Calculated properties

DFT (LDA) predicts that a (110) slab of Cr4Mo3 [I4/mmm] (film thickness 6.3 Å) (remark: doubtful: it includes the strain energy of another functional's geometry) has a γ_surf of 3.4 J/m^2.

r²SCAN+rVV10 gives a (100) slab of calcium tungstate [I41/amd] (film thickness 3.7 Å) a γ_surf of 0.6 J/m^2.

DFT-r2SCAN predicts that a (010) slab of BiSbSc2 [Pbcm] (film thickness 3.6 Å) has a γ_surf of 0.7 J/m^2.

PET-MAD-S 1.6 (machine-learned potential) predicts that a (110) slab of NPTi3 [Cmcm] (film thickness 9.1 Å) has a γ_surf of 2.5 J/m^2.

DFT-r2SCAN predicts that a (10-10) slab of hafnium nitride [P63/mmc] (film thickness 8.1 Å) has a γ_surf of 2.2 J/m^2.

HSE12s gives a (11-20) slab of lithium chloride [P63/mmc] (film thickness 10.6 Å) (remark: doubtful: it includes the strain energy of another functional's geometry) a γ_surf of 0.2 J/m^2.

HISS gives a (010) slab of Ge2Sc2Se5 [Cm] (film thickness 10.9 Å) (remark: doubtful: it includes the strain energy of another functional's geometry) a γ_surf of 0.2 J/m^2.

DFT-HSE06 gives a (11-20) slab of scandium monoxide [R-3m] (film thickness 6.6 Å) (remark: doubtful: it includes the strain energy of another functional's geometry) a γ_surf of 1.1 J/m^2.

AM05 predicts that a (11-20) slab of Co2LaRu [R3m] (film thickness 4.1 Å) (remark: doubtful: it includes the strain energy of another functional's geometry) has a γ_surf of 2.0 J/m^2.

DFT-HSE06 gives a (110) slab of Cs2Pd3S4 [Fmmm] (film thickness 10.8 Å) (remark: doubtful: it includes the strain energy of another functional's geometry) a γ_surf of 0.8 J/m^2.

DFT-HSE06 predicts that a (010) slab of AsB4NP2 [Cm] (film thickness 4.6 Å) (remark: doubtful: it includes the strain energy of another functional's geometry) has a γ_surf of 1.1 J/m^2.

DFT-PBEsol gives the (010) surface of GaAlBAs3 [Imm2] (11.3 Å film) a γ_surf of 0.7 J/m^2.

DFT-PBEsol gives the (100) surface of Y6BS5 [C2/m] (9.4 Å film) a γ_surf of 1.4 J/m^2.

DFT-PBEsol gives a (100) slab of Co2CsP2 [I4/mmm] (film thickness 5.5 Å) a γ_surf of 1.2 J/m^2.

PET-OMat-S (machine-learned potential) predicts that a (110) slab of AlCoLiTa [F-43m] (film thickness 16.6 Å) has a γ_surf of 2.0 J/m^2.

MS-B86bl gives a (111) slab of CrV [Fd-3m] (film thickness 6.6 Å) (remark: doubtful: it includes the strain energy of another functional's geometry) a γ_surf of 3.4 J/m^2.

r²SCAN+SOC predicts that a (110) slab of AuCaInMg [C2/m] (film thickness 8.2 Å) has a γ_surf of 1.0 J/m^2.

DFT-r2SCAN gives a (001) slab of Ba4PPt [C2/c] (film thickness 12.7 Å) a γ_surf of 0.3 J/m^2.

SevenNet-l3i5 (machine-learned potential) predicts that a (100) slab of AgCd2GaO4 [I-42m] (film thickness 5.1 Å) has a γ_surf of 1.0 J/m^2.

AM05 gives a (110) slab of Heusler InMnPd2 (film thickness 4.5 Å) (remark: doubtful: it includes the strain energy of another functional's geometry) a γ_surf of 1.4 J/m^2.

BLYP gives a (110) slab of FeIrRhSc [F-43m] (film thickness 6.5 Å) (remark: doubtful: it includes the strain energy of another functional's geometry) a γ_surf of 1.3 J/m^2.

SCAN+rVV10 gives a (11-20) slab of GeTe2Y3 [P-3m1] (film thickness 8.5 Å) (remark: doubtful: it includes the strain energy of another functional's geometry) a γ_surf of 1.2 J/m^2.

BEEF-vdW predicts that a (100) slab of BiPt2Y2 [P4/mbm] (film thickness 3.9 Å) (remark: doubtful: it includes the strain energy of another functional's geometry) has a γ_surf of 1.1 J/m^2.

DFT (LDA) gives a (001) slab of Ni4Rh3 [I4/mmm] (film thickness 12.2 Å) (remark: doubtful: it includes the strain energy of another functional's geometry) a γ_surf of 3.1 J/m^2.